Computed values

- Si3N4(0001) (beta phase) with surface concentrations of 6.0 × 10¹⁴ F/cm² and 6.0 × 10¹⁴ NH/cm², etch step (*N)SiF3 + Cl(g) → *N• + SiClF3(g) (Cl• breaking the last Si-N back bond, from the Si side; once the site has reacted with 2 HF), 1.50 nm² cell: r2SCAN+rVV10 (remark: this method missed its lab check on barriers; semilocal DFT tends to lower or remove radicals' barriers) activation barrier relative to the adsorbed state 0.62 eV, reverse activation barrier relative to the adsorbed products 0.40 eV
- Ge(111) with one H on each top Ge atom, etch step (*Ge)SiHCl2 + H(g) → *Ge• + SiH2Cl2(g) (H• breaking the last Si-Ge back bond, from the Si side), 1.25 nm² cell: r2SCAN+rVV10 (remark: this method missed its lab check on barriers; any barrier to the etchant's arrival is left out; its electronic state is in doubt; semilocal DFT tends to lower or remove radicals' barriers; the saddle covers only a later part of the step) activation energy from the initial state 0.21 eV, energy of the TS referenced to the separated reactants -0.78 eV, overall activation energy with desorption included, taken as the largest climb from any state to a later one 0.23 eV
- LaF3(0001) surface, ligand transfer F* + Al(CH3)3 → CH3* + AlF(CH3)2, which hands CH3 to a top La atom (originally bonded to 9 F; already with 1 CH3 in place of as many F), 1.33 nm² cell: r2SCAN+rVV10 (remark: this method missed its lab check on barriers; a higher saddle may lie on the way; a lower path may exist) activation barrier relative to the adsorbed state 1.67 eV, energy of the TS referenced to the separated reactants 0.13 eV, reverse activation barrier relative to the adsorbed products 0.39 eV
- fluorine-covered α-cristobalite SiO2(101) at 4.9 F atoms/nm², etch step (*O)3SiF + H(g) → (*O)2SiHF + *O• (H• breaking the Si-O back bond, from the Si side), 1.63 nm² cell: RPBE//r2SCAN+rVV10 (remark: r2SCAN+rVV10 missed its lab check on barriers; a lower path may exist; semilocal DFT tends to lower or remove radicals' barriers; the saddle may be that of another motion) activation barrier relative to the adsorbed reactants 1.56 eV
- bare (1-102)-oriented α-Al2O3 surface, etch step *AlCl2 + HCl(g) → *AlCl2-Cl + H (on 1 Cl) (HCl splitting its H-Cl bond; once the site has reacted with 2 HCl), 1.22 nm² cell: HSE06-D3(BJ)//r2SCAN+rVV10 (remark: not checked against measurements; a lower path may exist) activation barrier relative to the adsorbed reactants 0.80 eV, ΔE‡ measured from the separated reactants 0.08 eV
- otherwise Cl-covered Si(001)-2×1 with rebonded SB steps, reaction H* + H* → H2(g) (recombinative desorption) at two neighbouring rebonded atoms at a step's foot (Si-H and Ge-H), 4.73 nm² cell: RPBE//r2SCAN+rVV10 (remark: r2SCAN+rVV10 missed its lab check on barriers) activation energy 1.74 eV, Ea,rev (from adsorbed products) 0.00 eV, overall reaction barrier, maximum energy rise from any state to a subsequent state, including product desorption 1.74 eV
- unmodified anatase TiO2(001), etch step *TiCl3 + HCl(g) → *TiCl3-Cl + H (on 1 Cl) (HCl splitting its H-Cl bond; once the site has reacted with 3 HCl), 1.28 nm² cell: r2SCAN+rVV10 (remark: not checked against measurements; a barrierless path may exist; a higher saddle may lie on the way; the saddle covers only a later part of the step; the surface is metastable, as it has a lower form) activation barrier relative to the adsorbed state 0.10 eV, energy of the TS referenced to the separated reactants -0.37 eV, Ea,overall (largest rise from any state to a later one) 0.10 eV
- amorphous GeS2, reaction S-S + NH3 → S-NH2 + H-S of one molecule with one S-S bond, at the bond with the lowest transition state found: r2SCAN+rVV10 (remark: barely checked against measurements; a learned potential made the glass; probably about 0.2 eV too low, to judge by coupled cluster on molecules; includes the molecule's move from another atom, where it may react more easily) transition-state energy above the molecule's lowest state beside the bond 2.01 eV
- Ta3N5 glass, reaction Ta-N + NH3 → Ta-NH2 + H-N of one molecule with one Ta-N bond, at one 2.04 Å bond picked as typical, with the attacked Ta bonded to 6 N, and the leaving N to 4 Ta at angles of 99°, 112° and 127° to the bond: PBE0-D3(BJ) on r2SCAN+rVV10 geometries (remark: barely checked against measurements; a learned potential made the glass; other bonds change too; probably about 0.2 eV too low, to judge by coupled cluster on molecules; the search is unsure in glasses with a metal; includes the molecule's move from another atom, where it may react more easily; the attacked bond doesn't fully break) transition-state energy above the molecule's lowest state beside the bond 3.40 eV
- amorphous Si2N2O with 1.7 NH2, 3.4 OH and 3.4 NH per nm², etch step (*N)(*O)2Si(NH2) + HF(g) + H2O(g) → (*N)(*O)2SiF + H2O(g) + NH3(g) (HF replacing NH2, with H2O as the proton's relay), at the Si that starts bonded to O at 1.63, O at 1.64, N at 1.71 and N at 1.72 Å, whose 1.71 Å bond breaks, 1.18 nm² cell: r2SCAN+rVV10 (remark: this method missed its lab check on barriers; its edge-sharing tetrahedra may be unusually reactive; one patch of a glass that a learned potential made; one site of one small amorphous model; the surface is metastable, as it has a lower form) activation barrier relative to the adsorbed reactants 0.65 eV
- H-terminated InN(0001) apart from the reaction site, reaction Ga(C2H5)3(g) + NH2* → NH(Ga(C2H5)2)* + C2H6(g) (exchange with a surface group; the two bonds swap partners) at a surface In atom, H on three top atoms in four, a neighbouring In bears H, 1.30 nm² cell: rev-vdW-DF2//r2SCAN+rVV10 (remark: not checked against measurements; a higher saddle may lie on the way; a lower path may exist; the saddle covers only a later part of the step; the surface rearranged as it relaxed) activation energy from the start of the reaction path 1.71 eV, apparent barrier referenced to separated reactants -0.49 eV
- bare monoclinic ZrO2(-111), reaction GaMe3 → GaMe2* + Me* (dissociative adsorption), 1.33 nm² cell: RPBE//r2SCAN+rVV10 (remark: r2SCAN+rVV10 missed its lab check on barriers; the saddle may be that of another motion) energy barrier relative to the adsorbed reactants 0.09 eV, E(TS) − E(separated reactants) 0.28 eV, energy barrier in the reverse direction 0.00 eV, overall ΔE‡ (greatest rise from any state to any that follows it) 0.29 eV
- Si(110), with one H on each top Si atom, etch step (*Si)(*SiH)2Si(NH2) + HF(g) → (*Si)(*SiH)SiF(NH2) + *SiH2 (HF breaking the Si-Si chain bond), 1.25 nm² cell: HSE06-D3(BJ)//r2SCAN+rVV10 with a ωB97M-V cluster correction (remark: r2SCAN+rVV10 missed its lab check on barriers) activation barrier relative to the adsorbed reactants 2.17 eV, ΔE‡ measured from the separated reactants 1.70 eV, back-reaction barrier 1.89 eV
- β phase of the clean GaAs(001)-c(4×4) surface, reaction SbH3(g) → SbH2* + H* (dissociative adsorption) at the two atoms of one dimer (bare As and bare As), the dimer is the middle one of its block, 1.28 nm² cell: rev-vdW-DF2//r2SCAN+rVV10 (remark: r2SCAN+rVV10 missed its lab check on barriers) activation barrier relative to the adsorbed state 1.25 eV, apparent barrier referenced to separated reactants 0.97 eV, Ea,overall (largest energy increase from any state to a later one) 1.25 eV
- fluorinated wurtzite ZnO(10-10) with 11.9 F/nm², ligand transfer F* + SiBr(CH3)3 → Br* + SiF(CH3)3, which hands Br to a top Zn atom (originally bonded to 4 F and 1 O), 1.34 nm² cell: ωB97M-V//r2SCAN+rVV10 (remark: r2SCAN+rVV10 missed its lab check on barriers; the barrier may be largely the molecule's release from another site; the surface is metastable, as it has a lower form) activation barrier relative to the adsorbed state 0.56 eV, energy of the TS referenced to the separated reactants -0.16 eV, reverse activation barrier relative to the adsorbed products 1.16 eV
- clean m-WO3(001), etch step *W + *OH + HBr(g) → *W-Br + H2O(g) (HBr turning OH into H2O; once the site has reacted with 1 HBr), 1.08 nm² cell: r2SCAN+rVV10 (remark: not checked against measurements; no saddle was found) activation energy from the initial state 0.00 eV
- bare Rh(111), reaction MoOCl4 → MoOCl3* + Cl* (dissociative adsorption), 0.99 nm² cell: r2SCAN+rVV10 (remark: this method missed its lab check on barriers; no saddle was found; r2SCAN+rVV10's magnetism here may be an artefact; the barrier from the intact adsorbed state is unknown) activation energy from the start of the reaction path 0.00 eV
- Si40O70 model of amorphous SiOₓ with x = 1.75, reaction Si-O + H2 → Si-H + H-O of one molecule with one Si-O bond, at the bond with the lowest transition state found: r2SCAN+rVV10 (remark: barely checked against measurements; the glass is a bond-switching model; probably about 0.2 eV too low, to judge by coupled cluster on molecules) transition-state energy above the molecule's lowest state beside the bond 1.91 eV
- diamond(001)-2x1, H-covered except at the site, reaction H(g) + CH3* → CH4(g) (abstraction by a radical) at a surface C atom, a neighbouring C bears H, 1.01 nm² cell: r2SCAN+rVV10 (remark: this method missed its lab check on barriers) activation barrier relative to the adsorbed state 1.13 eV, apparent barrier referenced to separated reactants 1.10 eV, Ea,rev (from adsorbed products) 2.13 eV, overall reaction barrier, maximum energy rise from any state to a subsequent state, including product desorption 1.13 eV
- NiCl2(10-14), ligand transfer Cl* + Zn(CH3)2 → CH3* + ZnCl(CH3), which hands CH3 to a top Ni atom (originally bonded to 5 Cl), 1.44 nm² cell: RPBE//r2SCAN+rVV10 (remark: r2SCAN+rVV10 missed its lab check on barriers; a lower path may exist; its electronic state is in doubt; no saddle was found; the product has a lower form) activation barrier relative to the adsorbed state 0.02 eV, overall activation energy with desorption included, taken as the largest climb from any state to a later one 0.29 eV
- bare Au(111), reaction H2O → OH* + H* (dissociative adsorption), 1.16 nm² cell: rev-vdW-DF2//r2SCAN+rVV10 (remark: r2SCAN+rVV10 missed its lab check on barriers) activation barrier relative to the adsorbed state 1.79 eV, apparent barrier referenced to separated reactants 1.57 eV, reverse barrier height Eb,rev 0.14 eV, Ea,overall (largest energy increase from any state to a later one) 1.79 eV
- hydroxylated β-Ga2O3(010), with 5.8 terminal OH and 5.8 bridging OH per nm², reaction O-H* + GaBr3 → O-GaBr2* + HBr (first ligand exchange), 1.37 nm² cell: HSE06-D3(BJ)//r2SCAN+rVV10 (remark: r2SCAN+rVV10 missed its lab check on barriers; a lower path may exist; the saddle may be that of another motion) transition-state energy relative to an intermediate 0.93 eV, apparent barrier referenced to separated reactants -1.08 eV, activation energy of the reverse reaction starting from an intermediate 0.80 eV
- hydroxylated bixbyite In2O3(111) surface with a bridging OH density of 3.4 nm⁻², reaction O-H* + Ti(OiPr)4 → O-Ti(OiPr)3* + iPrOH (first ligand exchange), 1.78 nm² cell: rev-vdW-DF2//r2SCAN+rVV10 (remark: r2SCAN+rVV10 missed its lab check on barriers; a more strongly bound state lies off this path) activation barrier relative to the adsorbed state 0.42 eV
- otherwise uncovered (10-10) surface of AlN, reaction Ga(CH3)2* + H* → GaCH3* + CH4(g) (elimination from an adsorbed fragment; the group's CH3 leaves with the other site's H) at two bonded surface atoms (Al-H and N-Ga(CH3)2), 1.23 nm² cell: RPBE//r2SCAN+rVV10 (remark: not checked against measurements; the forward barrier counts from a state in which a bond has already changed; the surface rearranged as it relaxed) transition-state energy relative to an intermediate 1.56 eV, Ea,rev (from adsorbed products) 0.96 eV